First-principles data

At the r2SCAN meta-GGA level, diffusion of the pair of substitutional C and a vacancy on Si sites along the coincidence interface of C54 TiSi2(001) with Si-terminated 3C-SiC(111) (matched at 3:7 surface cells, rotated by 10.7°, SiC strained by 1.6% and 1%, with a the shortest axis and c the longest) (remark: this method missed its lab check; an idealized interface) shows a point-defect segregation energy from bulk TiSi2 (negative if exothermic) of -3.16 eV.